Calculated properties

Within PET-OMat-S (machine-learned potential), Cu10AlIn in P-62m (-2% biaxial strain in the (0001) plane) is found to have an average volume per atom of 12.5 A^3/atom.
Hf4Fe3Rh in P4/mmm was studied in r²SCAN, where its average volume per atom equals 15.9 A^3/atom.
Within HSE, Rb2LiAuH6 in I4/mmm is found to have an average volume per atom of 16.5 A^3/atom.
B7N5P2 in R3m ((11-20) biaxial strain, ε = -0.75%) was studied in r²SCAN, where its average volume per atom equals 7.3 A^3/atom.
Within rSCAN, Cu7Sn in Fm-3m is found to have an average volume per atom of 12.8 A^3/atom.
Ir4Mg3Si in I4/mmm was studied in HSE, where its average volume per atom equals 13.9 A^3/atom.
Rb2O8IBr in I-4m2 (at p = 5 GPa) was studied in r²SCAN, where its average volume per atom equals 16.6 A^3/atom.
Within GGA-PBEsol, Ta5W2 in R-3m is found to have an average volume per atom of 17.0 A^3/atom.